First-principles data

## Rh3CuGa4 (I4/mmm)
r2SCAN results
electrons per atom (filled shells, Rh 4d): 8.4
band centre from the Fermi level (filled shells, Rh 4d): -3.03 eV
electrons per atom (filled shells, Cu 3d): 9.7
band centre from the Fermi level (filled shells, Cu 3d): -3.66 eV
electrons per atom (filled shells, Ga 4s): 1.0
band centre from the Fermi level (filled shells, Ga 4s): -7.95 eV